DFT results

[r2SCAN+rVV10] the Wulff shape of tetragonal (P42/nmc) Hf0.5Zr0.5O2, indexed on the primitive cell, bare, built from the faces (001), (100), (101), (110), (112) (remark: not checked against measurements): area share of the (110) faces = 7 %
[r2SCAN+rVV10] the Wulff shape of zinc blende (F-43m) ZnO, with water at a chemical potential of -1.0 eV from a free molecule's energy at 0 K, built from the faces (110) (remark: not checked against measurements): area share of the (110) faces = 100 %
[r2SCAN+rVV10] Wulff shape of zinc blende (F-43m) GaN, with water at a chemical potential of -1.0 eV from a free molecule's energy at 0 K, built from the faces (110) (remark: not checked against measurements): area share of the (110) faces = 100 %